First-principles data

Within r2SCAN+rVV10, C18H8CuF4N2O4 (space group P-1) is found to have a single-crystal elastic constant C11 of 34.9 GPa, a single-crystal elastic constant C12 of 24.5 GPa, a single-crystal elastic constant C13 of 15.0 GPa, a single-crystal elastic constant C22 of 29.3 GPa, a single-crystal elastic constant C23 of 13.0 GPa and a single-crystal elastic constant C33 of 19.0 GPa. C22H16N2 (space group P-1) was studied in r2SCAN+rVV10, where its single-crystal elastic constant C45 equals -3.6 GPa, its single-crystal elastic constant C46 equals 10.8 GPa and its single-crystal elastic constant C56 equals -9.2 GPa.